| compound | symmetry | theory | computed band gap energy E_g of the photodiode material [eV] |
|---|---|---|---|
| RaNiO₂ | Cmcm | HSE06, with r²SCAN's spin-orbit correction | 2.66 |